Calculated properties

tetragonal Zr₂O₃S (space group P4/nmm) / r2SCAN meta-GGA / bulk elastic modulus: 210 GPa